crystal	system	method	result
P21/c monoclinic phase of ZrO$_2$ with Ca dopants on 6.25% of cation sites and Mo co-dopants on 6.25%	relaxed lattice parameters and positions (zero stress), one Zr$_{28}$Ca$_2$Mo$_2$O$_{64}$ SQS, no configurational averaging	r²SCAN+rVV10	Q$_{Bader}$(Ca), mean 1.57 e; Q$_{Bader}$(Zr), mean 2.68 e; Q$_{Bader}$(Mo), mean 2.85 e; Q$_{Bader}$(O), mean -1.31 e
Pbca ZrO$_2$ with 3.12% Ca cation-site substitution, 1.56% compensating O-site vacancies and 3.12% uncompensated O-site vacancies	relaxed lattice parameters and positions (zero stress), one Zr$_{31}$CaO$_{61}$ SQS, no configurational averaging	r²SCAN+rVV10	Q$_{Bader}$(Ca), mean 1.58 e; Q$_{Bader}$(Zr), mean 2.60 e; Q$_{Bader}$(O), mean -1.35 e